Simulation summary

compound & symmetry & theory & formation energy [eV per atom] \\
\hline
GaAlAsSb & R3m, No. 160 & PBE & -0.24 \\